First-principles data

trigonal Ti3NbSe8 [P-3m1] | hybrid DFT (HSE06) | calculated bandgap energy 0.0 eV